Simulation summary

Within PBE, LaLuAl2O6 (R32) (+3% biaxial strain in the (0001) plane) is found to have an a-axis length of 5.498 Å, a lattice constant c of 12.78 Å, a volumetric mass density of 6.906 g/cm³, a nearest-neighbor distance averaged over all atoms of 2.028 Å, a shortest Al–X distance (X in the first shell) of 1.934 Å and a maximum first-shell Al–neighbour separation r_max of 1.979 Å.